Relaxed structures from a DFT study of interstitial N in a stack of amorphous ZrO2 between TiN(001) electrodes with 5.2 more O per nm²

They can include metastable forms and reference structures, such as a clean host or a free molecule. Learned potentials proposed many of the starting structures, and made any amorphous part.

A periodic cell (N66O116Ti65Zr52), relaxed in r2SCAN:
299
Lattice="10.79 0 0 0 10.79 0 -0.3467 -0.4592 28.3002" pbc="T T T"
Ti 5.05 5.812 0.019
Ti 2.511 7.484 0.047
Ti 6.705 8.239 0.026
N 10.41 0.381 0.094
N 7.947 2.031 0.108
N 1.305 2.902 0.128
N 5.464 3.706 0.137
N 9.624 4.519 0.14
N 2.944 5.417 0.094
N 7.12 6.192 0.122
N 0.465 7.113 0.08
N 8.783 8.684 0.128
N 6.272 10.341 0.104
N 3.783 1.221 0.212
N 4.603 7.852 0.227
Ti 4.198 9.897 0.164
N 2.146 9.488 0.253
N 10.025 2.456 2.141
N 3.37 3.305 2.134
N 0.883 4.967 2.134
N 9.195 6.618 2.148
N 8.367 -0.027 2.157
Ti 10.443 0.365 2.161
N 1.712 0.808 2.177
Ti 3.76 1.25 2.224
N 5.872 1.632 2.158
Ti 7.97 2.053 2.191
Ti 1.288 2.854 2.196
Ti 5.471 3.712 2.204
N 7.538 4.116 2.166
Ti 9.617 4.542 2.174
Ti 2.934 5.353 2.206
N 5.038 5.78 2.161
Ti 7.145 6.19 2.212
Ti 0.443 7.068 2.18
N 2.535 7.446 2.165
Ti 4.621 7.832 2.234
N 6.71 8.272 2.166
Ti 8.816 8.702 2.164
N 0.055 9.117 2.213
N 4.211 9.934 2.23
Ti 6.314 10.35 2.224
Ti 2.085 9.55 2.252
Ti 8.366 -0.033 4.326
N 10.444 0.389 4.295
N 3.8 1.217 4.34
Ti 5.882 1.619 4.287
N 7.951 2.043 4.287
Ti 10.024 2.461 4.298
N 1.309 2.882 4.307
Ti 3.387 3.298 4.308
N 5.458 3.708 4.302
Ti 7.535 4.111 4.32
N 9.609 4.537 4.286
Ti 0.889 4.969 4.296
N 2.96 5.372 4.3
Ti 5.026 5.794 4.281
N 7.12 6.196 4.3
Ti 9.201 6.614 4.286
N 0.472 7.037 4.302
Ti 2.541 7.456 4.309
N 4.627 7.862 4.344
Ti 6.706 8.284 4.266
N 8.777 8.686 4.315
Ti 4.225 9.93 4.301
N 6.294 10.349 4.334
Ti 1.721 0.797 4.364
Ti 0.055 9.104 4.354
N 2.136 9.525 4.357
Ti 10.457 0.395 6.405
N 5.888 1.632 6.425
Ti 7.943 2.038 6.36
N 10.036 2.461 6.426
Ti 1.32 2.877 6.396
Ti 5.438 3.699 6.401
N 7.533 4.115 6.431
Ti 9.631 4.536 6.398
N 0.901 4.952 6.44
Ti 2.966 5.392 6.399
N 5.03 5.786 6.413
Ti 7.106 6.238 6.384
N 9.189 6.605 6.426
Ti 0.44 7.028 6.411
N 2.537 7.453 6.443
N 6.699 8.268 6.379
Ti 2.192 9.537 6.449
N 8.366 -0.032 6.458
N 1.742 0.808 6.489
Ti 3.844 1.2 6.479
N 3.384 3.294 6.461
Ti 4.673 7.882 6.515
Ti 8.723 8.647 6.475
N 0.067 9.105 6.467
N 4.228 9.932 6.462
Ti 6.258 10.311 6.488
N 9.646 4.511 8.405
N 2.957 5.388 8.441
N 7.109 6.028 8.396
N 4.483 7.832 8.444
N 10.438 0.414 8.455
N 3.862 1.257 8.503
N 7.988 2.032 8.516
N 5.443 3.695 8.454
Ti 7.553 4.009 8.549
N 0.456 7.017 8.476
N 8.852 8.653 8.456
N 6.286 10.436 8.527
Ti 8.429 0.077 8.569
N 1.317 2.888 8.585
N 2.162 9.55 8.626
Ti 1.704 0.802 8.671
Ti 3.437 3.274 8.691
Ti 0.925 4.971 8.704
Ti 2.521 7.472 8.678
Ti 0.018 9.08 8.673
Ti 10.045 2.506 8.803
Ti 4.968 5.821 8.77
Ti 9.164 6.546 8.818
Ti 5.894 1.706 8.928
Ti 4.515 9.833 9.143
N 7.144 6.791 9.524
Ti 7.272 8.697 9.944
O 7.625 4.222 10.388
O 8.261 10.375 10.366
O 1.497 0.843 10.518
O 4.731 5.718 10.492
O 2.522 7.648 10.543
O 0.045 9.223 10.501
O 10.035 2.671 10.642
O 3.347 3.184 10.573
O 1.041 4.872 10.56
O 9.47 6.199 10.571
O 5.574 8.958 10.618
O 6.169 2.012 10.697
O 3.87 10.533 10.821
Zr 2.049 9.617 11.178
Zr 1.43 2.849 11.302
O 7.953 8.04 11.485
Zr 7.36 5.901 11.626
Zr 8.112 2.684 11.804
Zr 9.335 9.652 12.037
Zr 3.734 6.706 12.066
Zr -0.088 5.737 12.161
Zr 4.666 2.813 12.282
O 9.199 0.917 12.463
O 6.302 4.15 12.532
Zr 5.322 9.98 12.504
O 8.949 4.667 12.628
O 5.712 6.708 12.566
O 10.113 7.684 12.649
O 2.64 1.915 12.741
O 3.515 8.723 12.687
O 3.661 4.704 12.929
O 0.937 9.949 12.86
O 5.677 1.15 12.992
O 0.97 4.025 12.962
O 1.697 6.665 13.003
O 7.33 9.84 12.968
O 8.043 2.667 13.805
O 3.929 -0.087 14.115
Zr 1.96 0.615 14.203
O 7.542 6.285 14.155
Zr 0.462 8.163 14.227
O 9.387 9.521 14.199
Zr 5.395 5.182 14.277
O 3.896 6.68 14.253
O 4.785 3.046 14.368
Zr 2.102 5.128 14.401
O 5.664 8.904 14.38
O -0.113 5.857 14.508
Zr 7.568 8.32 14.475
Zr 9.006 0.968 14.553
O 0.21 1.48 14.654
Zr 8.609 4.435 14.806
Zr 3.739 8.688 14.988
Zr 5.259 1.204 15.17
O 1.826 9.476 15.216
O 7.209 0.866 15.752
O 6.72 4.38 15.764
O 1.978 6.755 15.867
O 2.452 1.529 15.952
O 9.295 2.756 15.965
O 10.435 8.048 16.037
O 1.095 4.194 16.088
O 4.221 5.059 16.149
O 9.634 0.111 16.468
O 9.012 5.532 16.52
O 7.305 8.153 16.516
O 4.521 10.385 16.548
Zr 0.501 2.311 16.638
O 4.484 7.787 16.636
Zr 0.167 6.1 16.708
O 4.816 2.175 16.923
Zr 5.559 3.943 17.447
Zr 3.303 6.365 17.543
Zr 0.017 9.459 17.545
Zr 8.303 1.102 17.646
O 1.066 0.444 17.745
Zr 5.605 9.078 17.817
Zr 3.261 0.99 17.932
Zr 8.065 6.668 17.903
O 9.971 7.467 18.29
O 9.923 2.235 18.431
O 7.207 2.793 18.383
O 1.388 5.918 18.392
O 1.759 8.722 18.439
O 6.878 -0.09 18.48
O 1.857 2.628 18.502
O 3.993 4.768 18.625
O 6.543 5.507 18.646
O 9.651 10.324 19.031
O 4.359 7.576 19.07
O 7.08 8.065 19.135
O 4.42 10.239 19.088
O 9.202 5.303 19.213
O 4.301 2.094 19.366
Zr 0.375 1.196 19.699
O 2.263 0.323 19.91
Zr 2.944 3.652 20.001
Zr 8.131 3.745 19.992
Zr 0.061 6.531 20.002
Zr 2.966 9.027 20.02
Zr 5.881 0.894 20.223
Zr 5.853 6.702 20.452
Zr 8.212 9.391 20.532
O 8.023 0.725 20.739
O 10.001 8.22 20.79
O 6.413 2.743 20.985
O 1.638 7.633 21.013
O 1.293 2.562 21.073
O 1.708 5.092 21.067
O 6.226 9.783 21.065
O 9.507 2.899 21.232
O 7.194 5.099 21.26
O 4.512 5.31 21.294
O 0.191 0.256 21.62
O 10.014 5.59 21.646
O 7.303 7.575 21.596
O 4.356 7.827 21.625
O 3.646 2.992 21.764
O 4.629 0.655 21.876
Zr 2.611 1.109 21.971
O 2.692 9.779 21.987
Zr 2.859 6.314 22.342
Zr 5.537 3.796 22.448
Zr 0.283 4.03 22.387
Zr 0.496 8.947 22.351
Zr 9.049 1.144 22.507
O 8.884 9.753 22.471
Zr 4.983 9.551 22.69
Zr 8.257 6.208 22.766
O 7.746 2.389 23.507
O 9.993 7.637 23.566
O 1.93 7.74 23.569
O 10.418 2.492 23.68
O 6.704 5.094 23.747
O 2.134 1.762 23.834
O 1.482 5.128 23.77
O 9.546 4.935 24.031
O 3.999 5.636 23.953
O 6.605 9.909 23.99
O 1.035 10.062 24.046
O 4.913 2.839 24.08
O 7.526 7.39 24.302
O 3.946 -0.26 24.396
O 9.43 0.283 24.434
O 4.646 8.187 24.404
Zr 8.601 9.176 24.497
Zr 8.646 3.321 24.947
Zr 5.709 6.505 24.928
Zr 0.467 1.039 24.972
Zr 2.446 8.993 25.079
Zr 3.811 1.713 25.155
Zr -0.235 6.409 25.275
Zr 2.732 5.128 25.565
Zr 5.647 9.769 25.798
O 9.961 8.242 26.031
O 1.989 7.058 26.191
O 2.022 1.101 26.326
O 9.834 2.155 26.298
O 3.17 3.313 26.345
O 7.233 3.599 26.347
O 0.706 4.735 26.304
O 7.765 10.054 26.332
O 5.33 0.973 26.412
O 4.617 5.579 26.428
O 8.974 5.854 26.39
O 6.191 7.847 26.488
O 0.85 9.899 26.53
O 3.762 9.36 26.623
Ti -0.231 8.765 27.771
Ti 1.449 0.289 27.966
Ti 7.168 3.647 28.11
Ti 7.989 10.286 28.125
Ti 9.695 2.029 28.161
Ti 2.989 2.852 28.246
Ti 0.543 4.502 28.152
Ti 8.841 6.159 28.163
Ti 5.508 1.199 28.289
